DFT results

formula; space group; system; functional; work function [eV]
tetragonal HfZrMnRh intermetallic; P4mm, no. 99; (101) facet, top layer Hf, then Rh; r²SCAN; 3.65
tetragonal strontium rhodium tin antimonide (Sr2Rh4Sn3Sb); P-4m2, no. 115; (001) facet, top layer half a layer of Sr, then Sn; r²SCAN; 2.49
rhombohedral Ti4C3O(01-18) surface; R-3m, no. 166; top layer Ti4C3O, then Ti4C3O; r²SCAN; 3.43
fluorite EuF2(110) surface; -; top layer EuF2, then EuF2; r²SCAN; 1.78
Na4Si23; Pm-3n; (111) surface, ending in Si over 3 Si; r²SCAN; 3.86
tetragonal tantalum germanide (Ta3Ge); P42/n, no. 86; (100) facet, top layer Ta, then Ge and Ta; r²SCAN; 4.05
hexagonal LiEu4(CN2)3I3(10-10) surface; P63/mmc, no. 194; top layer Eu, then EuN4; r²SCAN; 2.05
orthorhombic HoZn2 intermetallic; Imma, no. 74; (101) facet, top layer Ho, then Ho; r²SCAN; 2.93
cubic barium palladium silicide (BaPdSi); P213, no. 198; (100) facet, top layer Pd, then Ba; r²SCAN; 2.90
tetragonal copper magnesium oxide (CuMg4O5); I4/mmm, no. 139; (101) facet, top layer Cu, then O; r²SCAN; 4.59
D022 TaGa3(101) surface; -; top layer half a layer of Ga, then Ga and Ta; r²SCAN; 4.35
tetragonal magnesium iron iridium boride (Mg2FeIr5B2); P4/mbm, no. 127; (100) facet, top layer B, then Ir; r²SCAN; 5.18
W2FeB2; P4/mbm; (201) surface, ending in B over W; r²SCAN; 4.91
La8Bi4SbTe3; R-3m; (0001) surface, ending in half a plane of La over 4 Bi; r2SCAN+rVV10; 1.80
tetragonal calcium platinum copper silicide (CaPtCuSi2); I-4m2, no. 119; (101) facet, top layer Cu, then Si; r²SCAN; 4.90
GdRhIn2; Cmcm; (001) surface, ending in In over GdRh; r²SCAN; 4.05
orthorhombic Y2PdCuAl4 intermetallic; Amm2, no. 38; (100) facet, top layer half a layer of Al, then Al and YPd; r²SCAN; 4.09
rhombohedral CdIn4Sb4Se(0001) surface; R3m, no. 160; top layer Sb, then In, Sb, In, Sb, In and Se; r2SCAN+rVV10; 5.65
Heusler Rh2CuSn(111) surface; -; top layer Cu, then Rh; r²SCAN; 4.43
tetragonal strontium iridium arsenide (SrIr2As2); I4/mmm, no. 139; (001) facet, top layer As, then 2 Ir; r²SCAN; 4.42
CaPdPtGe2; P4/nmm; (101) surface, ending in half a plane of Ca over PdGe; r²SCAN; 3.29
η-Ti4Ni2O(111) surface; -; top layer 3 Ni, then 3 Ti; r²SCAN; 4.33
monoclinic Y3PTe2(10-1) surface; C2/m, no. 12; top layer Y, then YPTe2; r2SCAN+rVV10; 3.01
orthorhombic CaSn intermetallic; Cmcm, no. 63; (110) facet, top layer Ca, then Sn; r²SCAN; 2.21